Simulation summary

According to r²SCAN, BaPd2GaAl2 [Cmcm] has a volume-specific absorption cross-section σ_abs/V of a small sphere in H₂O (400–700 nm) of 19 μm²/μm³ and a volume-specific absorption cross-section σ_abs/V of a small sphere in H₂O (700–1350 nm) of 6.4 μm²/μm³. At the r²SCAN level, MoCr2Ir5 [Fmm2] shows a shear modulus μ of 165 GPa, a Young's modulus of 417 GPa, a Poisson's ratio ν of 0.26, a ρ of 17.2 g/cc, a bulk modulus B of 294 GPa and an elastic anisotropy (universal index) of 0.24. According to r²SCAN, Ba3 Ir2 O9 Sr1 [P3̄m1] has a main component Vzz of the EFG tensor at Sr of -4.09 ×10²¹ V/m², a η of the EFG at Sr of 0.00, a magnitude of CQ(Sr) of 30.2 MHz and a highest ν_NQR(Sr) of 5.03 MHz. At the r2SCAN+rVV10 level, Pt1 Se1 Te2 Y4 [P2/m] shows a bare Drude plasma energy of 2.45 eV, an unscreened plasma energy (minimum over polarisation directions) of 2.03 eV, an energy of the lowest-lying plasmon of 15.17 eV, a total solar absorptance of an opaque surface of 62 %, a daylight transmittance of a 10 nm film of 56 % and a hyperbolic spectral bandwidth Δ(ħω) of 0.00 eV. According to r2SCAN+U, Ni1 O4 Pt1 Zn1 [Imma] has a Curie-Weiss temperature θCW of -7.3 K. At the r²SCAN level, C1 In1 Ti6 [R3̄] shows a main component Vzz of the EFG tensor at Ti of -5.25 ×10²¹ V/m², a η of the EFG at Ti of 0.37, a magnitude of CQ(Ti) of 31.4 MHz, a highest ν_NQR(Ti) of 6.63 MHz, a main component Vzz of the EFG tensor at In of 2.90 ×10²¹ V/m² and a η of the EFG at In of 0.00. At the r²SCAN level, Be2 In1 O6 P1 [C2/c] shows an electron DOS effective mass of 0.62 mₑ, an electron effective density of states (Nc) at 300 K of 1.2e+19 per cm³, a CB1–CB2 separation of 1.66 eV, a valence-band hole effective mass of 2.5 mₑ, a density of states effective mass of holes of 10 mₑ and an effective density of states at the valence band edge at 300 K of 8.1e+20 per cm³. At the r²SCAN level, Ni1 V2 [Fmmm] shows a 3d-projected local density of states at the Fermi level per eV per vanadium atom of 0.96 and a 3d-projected local density of states at the Fermi level per eV per nickel atom of 0.54. According to r2SCAN shifted to the HSE06 gap, O7 Ru1 Sm3 [Amm2] has a refractive index in the long-wavelength limit of 2.27, a high-frequency dielectric constant ε∞ of 5.17, a 589 nm refractive index of 2.42, a double refraction at long wavelengths of 0.027, a double refraction for 589 nm light of 0.031 and a lowest photon energy with direct absorption coefficient α_dir ≥ 1 μm⁻¹ of 2.66 eV. At the HSE06 level, H8 K3 Tc1 [I4̄2m] shows a calculated minimum direct band gap of 3.76 eV and a calculated fundamental gap including spin–orbit effects of 3.61 eV. According to r²SCAN, Al9 Ca1 Cu2 [I4₁/amd] has a mean Bader effective charge QB of Ca of 1.36 e, a mean Bader effective charge QB of Cu of -1.82 e and a mean Bader effective charge QB of Al of 0.25 e. According to r²SCAN, B6C [R-3m] has a reflectance at 450 nm of 36 %, a reflectance at 550 nm of 38 %, a reflectance at 633 nm of 30 % and a reflectance at 650 nm of 30 %. At the r2SCAN+U level, Na₄PuO₄(OH)₃·2H₂O [P1̄] shows an E_hull of 0.0 meV atom⁻¹ and a ρ of 3.54 g/cc. At the r²SCAN level, Co2 Pt1 Ti2 [Cmcm] shows a number of 3d electrons per titanium atom in filled states of 2.9, a centroid of the occupied Ti 3d PDOS (EF = 0) of -2.32 eV, a number of 3d electrons per cobalt atom in filled states of 7.8, a centroid of the occupied Co 3d PDOS (EF = 0) of -2.17 eV, a number of 5d electrons per platinum atom in filled states of 8.9 and a centroid of the occupied Pt 5d PDOS (EF = 0) of -4.14 eV. At the HSE06 level, CdICl [P21/m] shows a calculated E_gap of 3.45 eV. At the r²SCAN level, Cu3 In1 Pd4 [P4/mmm] shows an average volume per atom of 14.2 A^3/atom.